First-principles data

Calculations on a (10-10)-oriented slab of AlN (about 14 Å thick, with In for the outermost Al) with DFT-PBE yield an electron affinity of 3.9 eV.
Calculations on a (010)-oriented surface of IrSbTe [No. 29] (12.8 Å film) with DFT (LDA) yield an electron affinity of 4.8 eV.